[r2SCAN] monoclinic Mn3Al4Si2 in C2, #5: stiffness matrix element C11 = 248 GPa, stiffness matrix element C12 = -1.0 GPa, stiffness matrix element C13 = 41.9 GPa, stiffness matrix element C22 = 231 GPa, stiffness matrix element C23 = -2.2 GPa, stiffness matrix element C33 = 274 GPa
[r2SCAN+rVV10] Mn2PtSe6 in C2/m: stiffness matrix element C44 = 26.1 GPa, stiffness matrix element C55 = 29.2 GPa, stiffness matrix element C66 = 23.5 GPa, stiffness matrix element C15 = 16.1 GPa, stiffness matrix element C25 = 7.7 GPa, stiffness matrix element C35 = 23.0 GPa
[r2SCAN+rVV10] tetragonal ordered Hg0.5Zn0.5SnSb2 in I-4, #82: stiffness matrix element C11 = 68.1 GPa, stiffness matrix element C12 = 38.1 GPa, stiffness matrix element C13 = 37.6 GPa, stiffness matrix element C33 = 68.2 GPa, stiffness matrix element C44 = 31.1 GPa, stiffness matrix element C66 = 31.1 GPa
[r2SCAN+U] monoclinic LaCuMgFeO6 in Pc, #7: stiffness matrix element C46 = -17.2 GPa